| formula | space group | method | calculated bandgap energy [eV] |
|---|---|---|---|
| BGaN<sub>2</sub> | P3m1 | HSEsol | 0.0 |